At the PBEsol level, ordered GaTe0.5S0.5 (R3m) shows a computed band gap Eg of 0.00 eV.
According to SG4, Y2Si3N6 (C2/m) (remark: doubtful: it includes the strain energy of another functional's geometry) has a formation energy from the elements of -1.13 eV per atom.